DFT results

compound; symmetry; case; method; remark; result
rhombohedral magnesium zirconate; R-3; -; hybrid DFT (HSE06); -; calculated smallest direct gap 6.270 eV
Sc2GaAlN4; P4/mmm; -; HLE16; -; hole mass (harmonic mean over directions) 0.312 m_e
tetragonal Rb2AsOF5; I4mm; -; DFT (r2SCAN); -; volume 17.4 Å³/atom
RbKNa2SeS; Imm2; -; SevenNet-0 (machine-learned potential); -; formation energy -1.09 eV/atom
hexagonal NaGaSi; P63/mmc; -; mBEEF; -; hole mass (harmonic mean over directions) 0.207 m_e
tetragonal YSnSb2; P4/mmm; -; DFT (r2SCAN); -; density of states within about 0.4 eV of the Fermi level 0.466 states/eV per atom
SrPtPdGa2; I-4m2; -; DFT (r2SCAN); -; "density of states within about 0.2 eV of the Fermi level 0.517 states/eV per atom; Drude plasma energy (mean over directions) 5.343 eV; Drude plasma energy (in the basal plane) 5.578 eV; Drude plasma energy (along c) 4.839 eV; resistivity times mean free path, ρλ (mean over directions) 11.87 10⁻¹⁶ Ω m²; resistivity times mean free path, ρλ (in the basal plane) 10.30 10⁻¹⁶ Ω m²"
trigonal Ga5BN6; P3m1; -; PET-OMAD-S (machine-learned potential); without LO-TO splitting; highest zone-center phonon frequency 1100 cm-1
Lu2Si2Se7; C2/m; -; WC; -; hole mass (harmonic mean over directions) 0.377 m_e
orthorhombic Cu2SiS3; Cmc21; under uniaxial strain of -1% in the [100] direction; DFT-LDA; -; "energy relative to the unstrained cell 0.628 meV/atom; uniaxial stress, positive in tension -1.206 GPa"
orthorhombic ordered SrMg0.5Zn0.5; Cmmm; -; DFT-LDA; -; density of states within about 0.4 eV of the Fermi level 0.792 states/eV per atom
WGe2; I4/mmm; -0.5% uniaxial strain along [110]; DFT (PBEsol); -; volume 14.9 Å³/atom